Calculated properties

MgHg2Cd2S5 (#44) was studied in r2SCAN, where its lowest optical phonon at the zone centre (negative if imaginary) equals 20.56 cm⁻¹. Within PBEsol+DMFT, CaLaIrRuSn2 (Pmm2) is found to have a largest lasting moment of a d shell in the paramagnet of 0.067 μB, a largest instantaneous moment of a d shell of 1.450 μB and a mass enhancement of the quasiparticles of 1.040. Within HSE06, Pb5S2Se2Te (#160) ([0001] axis strained uniaxially by -1%) is found to have a theoretical smallest direct gap of 0.840 eV, an energy relative to the unstrained cell of 0.459 meV/atom and a uniaxial stress, positive in tension of -0.499 GPa. Within LDA, W5Mo4 (I4/mmm) is found to have a density of states within about 0.2 eV of the Fermi level of 0.531 states/eV per atom. Within MACE-MPA-0 (machine-learned potential), InCrO2 (#166) ((11-20)-plane biaxial strain: +1%) is found to have an energy relative to the unstrained cell of 2.544 meV/atom and a mean in-plane stress, positive in tension of 2.931 GPa. Within r2SCAN+SOC, LaGa2Al4 (#65) is found to have a volume of 19.2 Å³ per atom. Within MACE-MPA-0 (machine-learned potential), ZnTa2O6 (#44) is found to have a lowest optical phonon at the zone centre (negative if imaginary) of 74.29 cm⁻¹. Within HSE06, Sc2HfTe4 (#65) ((001)-plane biaxial strain: +2%) (remark: without LO-TO splitting) is found to have a top optical phonon of 218 cm⁻¹.